Calculated properties

unsupported 8-cation-layer HfO<sub>2</sub> (112) slab cleaved from the tetragonal P42/nmc phase, indexed with a = 3.6 Å, b = 3.6 Å, c = 5.2 Å, 1 × (O → NH) per 36 Å² on each surface; r²SCAN+rVV10 (remark: not checked against measurements; it may have no barrier to the lower form; sensitive to the arrangement of H; only metastable; the k-mesh can miss a band edge); average bulk-based EA of the two surfaces: 1.35 eV
a free-standing (011) film of 7 cation layers cut from non-polar orthorhombic (Pbcn) ZrO2, indexed on a 5.0 × 5.6 × 5.2 Å cell, bare; r²SCAN+rVV10 (remark: not checked against measurements; the Pbcn crystal isn't quite a minimum; it may have no barrier to the lower form; only metastable; the k-mesh can miss a band edge); average bulk-based EA of the two surfaces: 1.37 eV